Simulation summary

r²SCAN molecular dynamics run on Si(110), with one H on each top Si atom, then modified (added HCl: 2.4 per nm²), recoil ejection of SiHCl2 from the surface, kick along the outward normal to the group SiHCl2 as a whole, which has 1 Si-Si bond to the surface and whose Si lies 1.19 Å below the highest atom, 1.25 nm² cell at 0 K, one trajectory after a recoil of 6.352 eV finished: PE gain (t = 16.19 fs) = 0.60 eV, PE gain (t = 31.59 fs) = 1.03 eV, PE gain (t = 49.19 fs) = 1.17 eV, PE gain (t = 68.99 fs) = 1.54 eV, PE gain (t = 93.19 fs) = 2.46 eV, PE gain (t = 117.39 fs) = 3.09 eV